DFT results

* HfTiV2O8 [Cm], +2.4% biaxial strain in the (010) plane: PET-OMat-S (machine-learned potential) energy relative to the unstrained cell 12.74 meV/atom, mean in-plane stress, positive in tension 6.410 GPa
* 3C-carborundum, +1% biaxial strain in the (111) plane, other dimensions held: PET-OMat-S (machine-learned potential) energy relative to the unstrained cell 3.658 meV/atom, mean in-plane stress, positive in tension 5.456 GPa
* B4 zinc monoxide, +2% uniaxial strain along [0001]: PET-OMAD-S (machine-learned potential) energy relative to the unstrained cell 1.976 meV/atom, uniaxial stress, positive in tension 2.799 GPa
* Cd₄Se₃Te [P3m1], +2.4% biaxial strain in the (0001) plane: PET-OMAD-S (machine-learned potential) energy relative to the unstrained cell 8.039 meV/atom, mean in-plane stress, positive in tension 1.755 GPa